Simulation summary

(001) Ga2SnTe surface [I-42d], half a layer of Ga termination above SnTe / r2SCAN+rVV10 / E_surf 0.77 J m-2
(10-11) NiAuIn2 surface [P-3m1], half a layer of Ni termination above In / r2SCAN / E_surf 1.05 J m-2
(110) MgFeAlO4 surface [P4_122], half a layer of Mg termination above FeAlO3 / r2SCAN+U / E_surf 1.48 J m-2
(201) GdTa3O9 surface [C2/m], Gd termination above 2 O / r2SCAN / E_surf 0.81 J m-2
SrAu2P4 [Fddd], (013) surface, ending in half a plane of SrAu2 over P / r2SCAN / E_surf 0.65 J m-2
(211) HoWB4 surface [Pbam], HoWB4 termination above HoWB4 / r2SCAN / E_surf 2.53 J m-2
YRu2Ge2 [I4/mmm], (101) surface, ending in half a plane of Y over Ru / r2SCAN / E_surf 2.08 J m-2
HfRh [Pm-3m], (111) surface, ending in half a plane of Rh over Hf / r2SCAN / E_surf 1.91 J m-2
(100) W2Rh3Zn surface [P4/mmm], half a layer of Rh termination above W2Zn / r2SCAN / E_surf 2.79 J m-2
Zr4CuP [P4/mcc], (001) surface, ending in half a plane of CuP over 4 Zr / r2SCAN / E_surf 1.76 J m-2
NdPdSn [Pnma], (001) surface, ending in PdSn over Nd / r2SCAN / E_surf 1.29 J m-2
(110) CuAlTeO6 surface [P4_2nm], 3 O termination above Cu2Al2Te2O6 / r2SCAN / E_surf 1.15 J m-2
(001) trinickel phosphide surface [Cmcm], half a layer of NiP termination above Ni / r2SCAN / E_surf 2.21 J m-2
TaSe4 [P4/mcc], (210) surface, ending in Se over Se, Se and Se / r2SCAN / E_surf 0.05 J m-2
(10-10) Ca3Mg2Cu2Sb4 surface [P-3m1], half a layer of Ca termination above MgCuSb2 / r2SCAN+rVV10 / E_surf 1.01 J m-2
(111) aluminium niobate surface [P2/c], O termination above O and O / r2SCAN / E_surf 1.05 J m-2
(111) C54-titanium disilicide surface, Si termination above Si and Ti / r2SCAN / E_surf 1.62 J m-2
(2-1-16) YAg3Te3 surface [R-3], Ag2Te2 termination above AgTe / r2SCAN+rVV10 / E_surf 0.45 J m-2
(010) IrIn3 surface [Pnma], In termination above IrIn / r2SCAN / E_surf 0.94 J m-2
C15 LuFe2 [Fd-3m], (111) surface, ending in half a plane of Fe over Lu / r2SCAN / E_surf 1.77 J m-2
(103) MgPd3Al2 surface [P4/mmm], Pd termination above MgPdAl2 / r2SCAN / E_surf 1.35 J m-2
(110) BaSr3O4 surface [Pm-3m], half a layer of Sr2O2 termination above BaSrO2 / r2SCAN / E_surf 0.75 J m-2
RbNbO3 [P-1], (001) surface, ending in half a plane of Rb over Rb and O / r2SCAN / E_surf 0.32 J m-2
(110) GaTaF6 surface [Fm-3m], 2 F termination above GaTaF2 / r2SCAN / E_surf 0.07 J m-2
(0001) BaNi4O8 surface [R-3m], half a layer of Ba termination above 4 O / r2SCAN / E_surf 0.70 J m-2
(10-11) Mg3In surface [P6_3/mmc], 2 Mg termination above MgIn / r2SCAN / E_surf 0.69 J m-2
chalcopyrite BeSnAs2 [I-42d], (101) surface, ending in half a plane of As over Sn / r2SCAN / E_surf 1.03 J m-2
(111) ZrP2S7 surface [Fddd], 2 S termination above S, P and 2 S / r2SCAN+rVV10 / E_surf 0.25 J m-2
(100) ThCo2Sn2 surface [P4/nmm], ThCo2Sn2 termination above ThCo2Sn2 / r2SCAN / E_surf 1.17 J m-2
(111) CeRu2B2 surface [Fddd], Ce termination above B / r2SCAN / E_surf 1.75 J m-2
Ni20AlB14 [Fm-3m], (100) surface, ending in B over 4 B / r2SCAN / E_surf 1.90 J m-2
LaPdGa [Pnma], (001) surface, ending in Ga over Pd / r2SCAN / E_surf 1.24 J m-2